DFT results

formula & space group & case & theory & electron affinity [eV] \\
\hline
(11-20) ordered In0.25Ga0.75P0.25As0.75 surface & R3m & d_slab = 4.0 Å & DFT-PBEsol & 3.70 \\